Computed values

crystal, case, theory, remark, result
"Hf₀.₅Zr₀.₅O₂:Ta,N (Pbcn, Ta cation fraction 3.12%, N anion fraction 1.56%)", "stress-free, one quasi-random Zr16Hf15TaO63N cell", HSE06 on r²SCAN+rVV10 geometries, not checked against measurements, calculated band gap (counting any defect levels) 5.29 eV
the reaction CCHCH2CCCHCHC* → CCH2CHC* + CCHCHC* on Ru(0001), -, harmonic transition-state theory on rev-vdW-DF2, "this method missed its lab check on barriers; close to its periodic image, so may depend on the cell's size", "log10 of the forward rate constant in s⁻¹ (200 °C) 4.6; log10 of the forward rate constant in s⁻¹ (300 °C) 6.1; log10 of the forward rate constant in s⁻¹ (400 °C) 7.2; log10 of the backward rate constant in s⁻¹ (300 °C, per site at unit coverages) 1.1"